Simulation summary

## Ir(111) slab, initially bare, with F surface coverage of 15.7 atoms per square nanometre, lateral cell area of 0.76 nm²
r2SCAN+rVV10 results
remark: from a provisional projection
mean F-Ir ICOHP (added F bonded to 1 Ir): -4.56 eV
mean F-Ir bond order ICOBI (added F bonded to 1 Ir): 0.51